post-perovskite calcium iridate by r²SCAN → enthalpy of formation -1.90 eV per atom